DFT results

When the (10-11) surface of NaBaPdH3 in P63/mmc (ending in half a plane of Na over BaH) is calculated with r2SCAN meta-GGA, the unoccupied surface-state position below the conduction band edge is 0.32 eV and the direction-averaged surface stress (tensile positive) is 0.4 N/m. We ran r²SCAN+rVV10 on the (111) surface plane of Ba3P2 in No. 206 (terminated by 3 Ba, with 3 Ba and 3 Ba beneath) and found that its unoccupied surface-state position below the conduction band edge is 0.28 eV and its direction-averaged surface stress (tensile positive) is 0.5 N/m. We ran r2SCAN meta-GGA on the (100) surface plane of cubic antiperovskite BiCa3N (terminated by half a layer of Ca2N, with CaBi beneath) and found that its unoccupied surface-state position below the conduction band edge is 0.18 eV and its direction-averaged surface stress (tensile positive) is 0.7 N/m. When the (01-13) surface of Ca3Cu2Zn2P4 in P-3m1 (ending in Zn over P) is calculated with r2SCAN meta-GGA, the unoccupied surface-state position below the conduction band edge is 0.17 eV and the direction-averaged surface stress (tensile positive) is 0.1 N/m. When the (100) surface plane of cubic MgO6Sr2W (terminated by half a layer of Sr2O2, with MgWO4 beneath) is calculated with r2SCAN meta-GGA, the unoccupied surface-state position below the conduction band edge is 0.15 eV and the direction-averaged surface stress (tensile positive) is 1.6 N/m. We ran r2SCAN meta-GGA on the (110) surface plane of K2NiF4-type Ca2GeO4 (terminated by half a layer of O, with Ca2GeO2 beneath) and found that its unoccupied surface-state position below the conduction band edge is 0.47 eV and its direction-averaged surface stress (tensile positive) is 1.0 N/m. When the (100) surface plane of AsBa3N in No. 12 (BaAs-terminated, with 2 Ba beneath) is calculated with r²SCAN+rVV10, the unoccupied surface-state position below the conduction band edge is 0.26 eV and the direction-averaged surface stress (tensile positive) is 0.3 N/m. When the (101) surface plane of Ba2F6Zn in No. 139 (terminated by half a layer of F, with Ba beneath) is calculated with r2SCAN meta-GGA, the unoccupied surface-state position below the conduction band edge is 0.23 eV and the direction-averaged surface stress (tensile positive) is 0.0 N/m.